Computed values

We ran RPBE on r2SCAN geometries on one impact of a neutral 50 eV Ar atom on GaN(0001), with three Cl for every four top Ga atoms (incident along the normal, aimed at a point 0.1 Å from the highest atom, which is Cl, on a line that passes 0.13 Å from Cl 2.1 Å above the top and 0.40 Å from Ga at the top, slab at 0 K) (remark: not checked against measurements; one trajectory, not a mean) and found that its residual energy change ΔE (relaxed slab and departed species at rest minus unperturbed slab and free projectile) is 2.81 eV. We ran HSE06 + transition-state theory with r2SCAN prefactors on interstitial H in amorphous In-Ti oxide (In:Ti = 5:1) (155-atom sample no. 3) (remark: a learned potential made the glass; the activation energy is too high, to judge by measurements on In-Ga-Zn oxides) and found that its common logarithm of the defect's diffusion coefficient in cm² s⁻¹, charge state +1, 100 °C is -19.2, its common logarithm of the defect's diffusion coefficient in cm² s⁻¹, charge state +1, 200 °C is -15.5, its common logarithm of the defect's diffusion coefficient in cm² s⁻¹, charge state +1, 300 °C is -13.1 and its common logarithm of the defect's diffusion coefficient in cm² s⁻¹, charge state +1, 400 °C is -11.5. When Ta randomly substituted for Mo in cubic Mo (Im3̄m, No. 229) (concentration of 12.0 per 100 host sites) is calculated with DFT-PBEsol, the minimum interatomic distance r_min for Ta-Ta pairs is 2.74 Å, the shortest Ta–Mo distance is 2.68 Å and the minimum interatomic distance r_min for Mo-Mo pairs is 2.66 Å. We ran DFT-r2SCAN on an O atom (bonded to 2 Ga and 1 Zn; 2.55 Å from the defect) at interstitial H (charge +1; as a hydroxyl; nearest metals Ga at 2.4 Å, Zn at 2.7 Å, Ga at 2.8 Å, Zn at 2.8 Å and Ga at 3.4 Å) in a-GaZnO (Ga:Zn = 1:1) (remark: such values missed their lab check; a learned potential made the glass) and found that its ¹⁷O C_Q is 4.52 MHz and its η_Q is 0.33.